Computed values

crystal; system; theory; remark; infrared intensity (per cell, field normal to the surface) [km/mol]
α-cristobalite SiO2(101) with 4.9 single silanols per nm²; "band of the skeletal bend at CH bonded to two C and Ir (mixed with the antisymmetric Ir-C stretch of CH bonded to two C and Ir; the 2nd highest in wavenumber of 4 such; 2 modes per cell) at the reacting site after the step O-H* + Ir(MeCp)(chd) → O-Ir(chd)* + MeCpH (chd = 1,3-cyclohexadiene), 1.6 nm² cell"; rev-vdW-DF2; "not checked against measurements; the product may have lower forms; less sure, as it couples to atoms that were held"; 0.1